Computed values

Within VASP (PBE), a 20 µm thick 2H-C layer doped at 2.8 × 10¹⁶ cm⁻³ (remark: an upper limit) is found to have a log10 of the tunneling current density at breakdown of -20 A/cm².